First-principles data

PBEsol gives SnGe (space group P2) a minimum distance from Sn to any other atom of 2.800 angstrom.